{"compound": "a-InGaZnO₄ (cooling rate 270 K/ps)", "system": "O atom (bonded to 4 Zn; 3.50 Å from the defect) at an O vacancy (charge +2; the missing O was bonded to 1 In, 1 Ga and 2 Zn; nearest metals Zn at 1.6 Å, In at 2.3 Å, Zn at 2.3 Å, Ga at 2.7 Å and In at 3.4 Å)", "method": "LAK on r²SCAN geometries", "remark": "such values missed their lab check; a learned potential made the glass", "¹⁷O quadrupole coupling constant (C_Q) [MHz]": 3.06}